Calculated properties

## ZrN(100) surface carrying 28.6 adsorbed fluorine atoms per nm², with no adsorbates beforehand, 0.84 nm² cell
r2SCAN+rVV10 results
remark: a rebuilt layer, which a real surface needn't reach; its electronic state is in doubt; the slab may be too thin
work function Φ: 5.65 eV
work function change relative to the unmodified surface: 3.36 eV

## IrO2 (P42/mnm), Pd_Ir center, rich limits set by the pure elements or spontaneous vacancies, ignoring other compounds
PBEsol on r2SCAN geometries results
remark: not checked against measurements
dissolution energy of Pd from bulk Pd (Ir-rich): 1.31 eV
dissolution energy of Pd from bulk Pd (O-rich): -1.35 eV

## step Si3H8* → SiH3SiHSiH3* + H* on EtCp-precovered NiSi(111) (Ni/Si termination, 1.9 EtCp nm⁻²), 1.54 nm² cell
harmonic transition-state theory on RPBE//rev-vdW-DF2 results
log10 of the reverse rate constant in s⁻¹ at 300 °C, per site at unit coverages: -2.8
log10 of the probability of reaction per impinging gas molecule at 300 °C, provided the layer does not block it: -12.7

## TS of water-induced Zr–O bond cleavage in Zr(OH)3–OZr(OH)3, a ZrO2 cluster model, in aqueous solution, 1 further explicit water, in pure water, hydrolysis; at this point: Zr-O breaks
ωB97M-V/SMD//B3LYP-D4 results
bond order (Wiberg) of the Zr–O linkage to the departing fragment: 0.06
partial charge on the central Zr from IAO population analysis: 1.83 e
charge of the departing O atom in the intrinsic atomic orbital basis: -0.85 e

## Al2La (Fd-3m), randomly placed La vacancies, 5.9 per 100 lattice sites, or 18% of the La sites
r2SCAN on PBEsol geometries results
approx. La share of PDOS(E_F): 69 %
approx. Al share of PDOS(E_F): 31 %

## amorphous SiO2 with a surface OH concentration of 4.1 × 10¹⁴ cm⁻², etch step (*O)3SiF + HF(g) + NH3(g) → (*O)2SiF2 + *OH + NH3(g) (HF breaking the Si-O back bond, with NH3 as the proton's relay), at a site where one Si atom starts bonded to F at 1.59, O at 1.60, O at 1.63, O at 1.63 Å, 1.45 nm² cell
ωB97M-V//r2SCAN+rVV10 results
remark: not checked against measurements; a proton is already shared or passed in the adsorbed state; one patch of a glass that a learned potential made; one site of one small amorphous model; the reference surface relaxed to a lower form; the surface is metastable, as it has a lower form
total co-adsorption energy of the two molecules in the initial state, negative for binding: -1.49 eV

## α-Al2O3 (R-3c), nearest-neighbor La_Al–V_O pair, net spin 1 μB at charge +1 and 0 μB at charge 0
HISS results
remark: such barriers missed their lab check, and real ones can be far lower
classical barrier for electron capture at charge state +1 (configuration-coordinate diagram): 1.24 eV
Marcus barrier for conduction-band electron capture by the +1 charge state: 1.07 eV

## gaseous Ir(CO)(NO), name: carbonyl(nitrosyl)iridium
binary-encounter-Bethe (BEB) theory on G0W0 levels//ωB97X-D3(BJ) results
remark: not checked against measurements
10 eV total electron ionisation (EI) cross-section: 0.333 Å²
12 eV total electron ionisation (EI) cross-section: 1.39 Å²
15 eV total electron ionisation (EI) cross-section: 2.87 Å²
20 eV total electron ionisation (EI) cross-section: 5.34 Å²
30 eV total electron ionisation (EI) cross-section: 9.09 Å²
50 eV total electron ionisation (EI) cross-section: 12.3 Å²

## the reaction Rh(acac)(cod)* → Rh(cyclo[CH2CH2CHCHCH2CHCHCH])(acac)* + H* on Rh(111) precovered with 11.4 Al per nm², 1.57 nm² cell, acac: acetylacetonate, cod: 1,5-cyclooctadiene
optB88-vdW//rev-vdW-DF2 results
remark: the same calculation in rev-vdW-DF2 missed its lab check on clean surfaces' barriers; a bond is so stretched that an adsorbate may be little more than its pieces; the layer has a lower arrangement that the search missed; the search may have missed a lower arrangement of the layer
E_TS − E_IS, with the adsorbed reactant as initial state: 1.43 eV

## B diffusion along the coincidence interface of Cu(111) with bcc Ta(110), matched at 14:10 surface cells, rotated by 10.2°, Ta strained by 3.1% and -2.7%
r2SCAN results
remark: this method missed its lab check; an idealized interface
ΔE for moving the solute from its most stable bulk Cu site to the segregation site (negative = downhill): -1.87 eV

## c-BN:Ge (F-43m) with Ge_B on 3.12% of B sites, 2.7×10²¹ cm⁻³, periodic array of neutral dopants, at the undoped r2SCAN lattice, no spin-orbit coupling
HSE06 on r2SCAN geometries results
remark: this method missed its lab check
computed ΔE_g (undoped host, same electron density, jellium background): -0.117 eV
optical effective mass of the undoped host with the same number of electrons added in a jellium background: 0.420 m0
unscreened free-carrier plasma energy of the undoped crystal with as many electrons and a uniform neutralising background: 2.95 eV

## the aqueous equilibrium [Ru(SO4)(H2O)5] ⇌ [Ru(SO4)(OH)(H2O)4]⁻ + H⁺, ligand, in any protonation state: sulfate
ωB97M-V/SMD//B3LYP-D4 with no outer waters and a literature proton hydration energy results
remark: this method missed its lab check; the method's mean absolute error on like measurements is 4.1 log units; a structure keeps a stray imaginary mode
−log₁₀ K_a (T = 25 °C): 11.2
standard Gibbs free energy of reaction at 25 °C: 64.0 kJ/mol